clean CoSi2(111) surface with Si-Co-Si trilayer termination, HfCl4 adsorbed on a full inhibitor layer of butanethiol (bound by BuSH → C4H9S* + H*; 3.6 per nm²), less one molecule per cell,, in-plane cell area 1.10 nm² | transition-state theory on r²SCAN+rVV10 (remark: not checked against measurements; with estimated vibrations) | Arrhenius parameter Ea of molecular desorption at 250 °C: 0.54 eV | log10 of the attempt frequency for molecular desorption in s⁻¹ at 250 °C: 16.5 | 150 °C rate constant for desorption as the intact molecule, as log10(k/s⁻¹): 10.0 | 250 °C rate constant for desorption as the intact molecule, as log10(k/s⁻¹): 11.3 | 350 °C rate constant for desorption as the intact molecule, as log10(k/s⁻¹): 12.1
a-Al2O3 (F coverage: 7.2 nm⁻²), MoCl5 adsorbed, in-plane cell area 1.11 nm² | transition-state theory on HSE06-D3(BJ)//r²SCAN+rVV10 (remark: not checked against measurements; includes a rearrangement of the surface; one patch of a glass that a learned potential made; the adsorbed molecule has a nearly broken bond; the slab has a lower form) | Arrhenius parameter Ea of molecular desorption at 250 °C: 1.69 eV | 150 °C rate constant for desorption as the intact molecule, as log10(k/s⁻¹): -2.4 | 250 °C rate constant for desorption as the intact molecule, as log10(k/s⁻¹): 1.5 | 350 °C rate constant for desorption as the intact molecule, as log10(k/s⁻¹): 4.1 | 450 °C rate constant for desorption as the intact molecule, as log10(k/s⁻¹): 5.9
W(110) (clean surface), tetrakis(dimethylamido)molybdenum adsorbed on a full inhibitor layer of aniline (bound by aniline → C6H6N* + ½ H2; 2.7 per nm²), less one molecule per cell,, in-plane cell area 1.48 nm² | transition-state theory on optB88-vdW//r²SCAN+rVV10 (remark: not checked against measurements; its electronic state is in doubt; with estimated vibrations) | Arrhenius parameter Ea of molecular desorption at 250 °C: 0.96 eV | 150 °C rate constant for desorption as the intact molecule, as log10(k/s⁻¹): 7.2 | 250 °C rate constant for desorption as the intact molecule, as log10(k/s⁻¹): 9.4 | 350 °C rate constant for desorption as the intact molecule, as log10(k/s⁻¹): 10.9
bare Ru(0001), bis(cyclopentadienyl)cobalt adsorbed on a full inhibitor layer of acetylacetone (enol) (bound by Hacac → C5H7O2* + ½ H2; 2.5 per nm²), 1.57 nm² cell | transition-state theory on r²SCAN+rVV10 (remark: not checked against measurements; with estimated vibrations) | Arrhenius parameter Ea of molecular desorption at 250 °C: 0.78 eV | log10 of the attempt frequency for molecular desorption in s⁻¹ at 250 °C: 16.5 | 150 °C rate constant for desorption as the intact molecule, as log10(k/s⁻¹): 7.2 | 250 °C rate constant for desorption as the intact molecule, as log10(k/s⁻¹): 9.0 | 350 °C rate constant for desorption as the intact molecule, as log10(k/s⁻¹): 10.2
HfO2(-111) (monoclinic, hydroxylated, terminal OH 2.3/nm², bridging OH 2.3/nm²), HfCl4 adsorbed on a full inhibitor layer of (dimethylamino)trimethylsilane (bound by SiMe3(NMe2) + H* → SiC3H9* + C2H7N; 3.1 per nm²), less one molecule per cell,, in-plane cell area 1.31 nm² | transition-state theory on HSE06-D3(BJ)//r²SCAN+rVV10 (remark: not checked against measurements; the reference layer relaxed to a lower form; with estimated vibrations) | Arrhenius parameter Ea of molecular desorption at 250 °C: 2.75 eV | 150 °C rate constant for desorption as the intact molecule, as log10(k/s⁻¹): -13.7 | 250 °C rate constant for desorption as the intact molecule, as log10(k/s⁻¹): -7.5 | 350 °C rate constant for desorption as the intact molecule, as log10(k/s⁻¹): -3.2
bare (100) face of TiN, Mo(CO)6 adsorbed on a full inhibitor layer of HCOOH (bound by HCOOH → CHO2* + ½ H2; 5.6 per nm²), less one molecule per cell,, in-plane cell area 1.78 nm² | transition-state theory on rev-vdW-DF2//r²SCAN+rVV10 (remark: not checked against measurements; its electronic state is in doubt; with estimated vibrations) | Arrhenius parameter Ea of molecular desorption at 250 °C: 0.72 eV | 150 °C rate constant for desorption as the intact molecule, as log10(k/s⁻¹): 10.3 | 250 °C rate constant for desorption as the intact molecule, as log10(k/s⁻¹): 12.0 | 350 °C rate constant for desorption as the intact molecule, as log10(k/s⁻¹): 13.1
amorphous SiO2 with 4.1 OH per 100 Å² of surface, tricarbonyl(trimethylenemethane)ruthenium adsorbed on a full inhibitor layer of phenylphosphonic acid (bound by PhPO3H2 + OH* → PC6H6O3* + H2O; 3.4 per nm²), in-plane cell area 1.45 nm² | transition-state theory on ωB97M-V//r²SCAN+rVV10 (remark: not checked against measurements; one patch of a glass that a learned potential made; the slab has a lower form; with estimated vibrations) | Arrhenius parameter Ea of molecular desorption at 250 °C: 0.54 eV | 150 °C rate constant for desorption as the intact molecule, as log10(k/s⁻¹): 11.1 | 250 °C rate constant for desorption as the intact molecule, as log10(k/s⁻¹): 12.3
amorphous WO3 with 4.1 OH per nm² (a model of tungsten's native oxide), carrying the product of O-H* + Ru(EtCp)(NC4H4) → O-Ru(EtCp)* + pyrrole, H2 adsorbed, in-plane cell area 1.46 nm² | transition-state theory on optB88-vdW//r²SCAN+rVV10 (remark: not checked against measurements; includes a rearrangement of the surface; one patch of a glass that a learned potential made; the reference surface relaxed to a lower form) | Arrhenius parameter Ea of molecular desorption at 250 °C: 0.30 eV | 150 °C rate constant for desorption as the intact molecule, as log10(k/s⁻¹): 11.8 | 250 °C rate constant for desorption as the intact molecule, as log10(k/s⁻¹): 12.4 | 350 °C rate constant for desorption as the intact molecule, as log10(k/s⁻¹): 12.9
0.50 ML O/Mo(110) in the (2×1) phase (3-fold hollow sites), HfCl4 adsorbed on a full inhibitor layer of aniline (bound by aniline → C6H6N* + ½ H2; 3.9 per nm²), in-plane cell area 1.82 nm² | transition-state theory on optB88-vdW//r²SCAN+rVV10 (remark: not checked against measurements; with estimated vibrations) | Arrhenius parameter Ea of molecular desorption at 250 °C: 0.53 eV | 150 °C rate constant for desorption as the intact molecule, as log10(k/s⁻¹): 11.0 | 250 °C rate constant for desorption as the intact molecule, as log10(k/s⁻¹): 12.3 | 350 °C rate constant for desorption as the intact molecule, as log10(k/s⁻¹): 13.1
distorted bare cubic TaN(100) surface, tetrakis(dimethylamido)hafnium adsorbed on a full inhibitor layer of 3-hexyne (bound by hexyne → C6H9* + ½ H2; 3.2 per nm²), in-plane cell area 1.54 nm² | transition-state theory on r²SCAN+rVV10 (remark: not checked against measurements; its electronic state is in doubt; the ideal slab's distortion is peculiar to this cell; with estimated vibrations) | Arrhenius parameter Ea of molecular desorption at 250 °C: 0.69 eV | log10 of the attempt frequency for molecular desorption in s⁻¹ at 250 °C: 19.1 | 150 °C rate constant for desorption as the intact molecule, as log10(k/s⁻¹): 10.8 | 250 °C rate constant for desorption as the intact molecule, as log10(k/s⁻¹): 12.4
hydroxylated rutile SnO2(110), with 4.7 terminal OH and 4.7 bridging OH per nm², MoCl5 adsorbed, 1.29 nm² cell | transition-state theory on HSE06-D3(BJ)//r²SCAN+rVV10 (remark: not checked against measurements; includes a surface proton's move; sensitive to the slab's thickness) | Arrhenius parameter Ea of molecular desorption at 250 °C: 2.23 eV | 150 °C rate constant for desorption as the intact molecule, as log10(k/s⁻¹): -8.7 | 250 °C rate constant for desorption as the intact molecule, as log10(k/s⁻¹): -3.6 | 350 °C rate constant for desorption as the intact molecule, as log10(k/s⁻¹): -0.1 | 450 °C rate constant for desorption as the intact molecule, as log10(k/s⁻¹): 2.4
Pt(111) (clean surface), H2O adsorbed on a full inhibitor layer of bis(dimethylamino)dimethylsilane (bound by SiMe2(NMe2)2 → SiC6H17N2* + ½ H2; 1.2 per nm²), in-plane cell area 1.67 nm² | transition-state theory on r²SCAN+rVV10 (remark: this method missed its lab check on layers' densities and losses) | Arrhenius parameter Ea of molecular desorption at 250 °C: 0.46 eV | log10 of the attempt frequency for molecular desorption in s⁻¹ at 250 °C: 14.1 | 150 °C rate constant for desorption as the intact molecule, as log10(k/s⁻¹): 8.6 | 250 °C rate constant for desorption as the intact molecule, as log10(k/s⁻¹): 9.7 | 350 °C rate constant for desorption as the intact molecule, as log10(k/s⁻¹): 10.4 | 450 °C rate constant for desorption as the intact molecule, as log10(k/s⁻¹): 10.8
bare (100) face of TiC, tetrakis(dimethylamido)hafnium adsorbed on a full inhibitor layer of butanethiol (bound by BuSH → C4H9S* + H*; 2.5 per nm²), in-plane cell area 1.21 nm² | transition-state theory on optB88-vdW//r²SCAN+rVV10 (remark: not checked against measurements; with estimated vibrations) | Arrhenius parameter Ea of molecular desorption at 250 °C: 1.08 eV | 150 °C rate constant for desorption as the intact molecule, as log10(k/s⁻¹): 6.2 | 250 °C rate constant for desorption as the intact molecule, as log10(k/s⁻¹): 8.7 | 350 °C rate constant for desorption as the intact molecule, as log10(k/s⁻¹): 10.3
bare Cu(111), dicobalt hexacarbonyl tert-butylacetylene adsorbed on a full inhibitor layer of aniline (bound by aniline → C6H6N* + ½ H2; 5.4 per nm²), less one molecule per cell,, 1.48 nm² cell | transition-state theory on optB88-vdW//r²SCAN+rVV10 (remark: not checked against measurements; with estimated vibrations) | Arrhenius parameter Ea of molecular desorption at 250 °C: 0.95 eV | 150 °C rate constant for desorption as the intact molecule, as log10(k/s⁻¹): 7.6 | 250 °C rate constant for desorption as the intact molecule, as log10(k/s⁻¹): 9.8 | 350 °C rate constant for desorption as the intact molecule, as log10(k/s⁻¹): 11.2
NH2/NH-terminated amorphous Si3N4 (4.3 NH2/nm², 4.3 NH/nm²), bis(ethylcyclopentadienyl)ruthenium adsorbed on a full inhibitor layer of phenol (bound by phenol → C6H5O* + H*; 1.7 per nm²), less one molecule per cell,, in-plane cell area 1.16 nm² | transition-state theory on optB88-vdW//r²SCAN+rVV10 (remark: not checked against measurements; one patch of a glass that a learned potential made; the slab has a lower form; with estimated vibrations) | Arrhenius parameter Ea of molecular desorption at 250 °C: 1.39 eV | 150 °C rate constant for desorption as the intact molecule, as log10(k/s⁻¹): 1.7 | 250 °C rate constant for desorption as the intact molecule, as log10(k/s⁻¹): 4.9 | 350 °C rate constant for desorption as the intact molecule, as log10(k/s⁻¹): 7.0
hydroxylated monoclinic ZrO2(-111), with 4.5 bridging OH per nm², MoO2Cl2 adsorbed on a full inhibitor layer of butanethiol (bound by BuSH + OH* → C4H9S* + H2O; 3.0 per nm²), 1.33 nm² cell | transition-state theory on rev-vdW-DF2//r²SCAN+rVV10 (remark: not checked against measurements; with estimated vibrations) | Arrhenius parameter Ea of molecular desorption at 400 °C: 1.77 eV | 250 °C rate constant for desorption as the intact molecule, as log10(k/s⁻¹): 1.6 | 400 °C rate constant for desorption as the intact molecule, as log10(k/s⁻¹): 5.4 | 550 °C rate constant for desorption as the intact molecule, as log10(k/s⁻¹): 7.8